DFT results

Crystal & Space group & Case & Method & Remark & Result \\
\hline
intermetallic K$_{2}$AgBi & #63 & - & RPBE & doubtful: it includes the strain energy of another functional's geometry & ΔH$_{f}$ -0.35 eV/atom \\
Sn$_{2}$SiGe$_{3}$ & #156 & aluminum substitutional on tin (site 2 of 2), 1 in 8 & PET-OMat-S (machine-learned potential) & - & ΔE$_{sub}$ -0.04 eV \\
Ge2HfSiN4O2 & P1 & - & PBE & - & directionally averaged hole effective mass (harmonic mean) 3.893 mₑ \\
ordered AlP$_{0.5}$As$_{0.5}$ & #115 & tellurium substitutional on phosphorus, 1 in 8 & PBEsol & doubtful: it includes the strain energy of another functional's geometry & ΔE$_{sub}$ 1.33 eV \\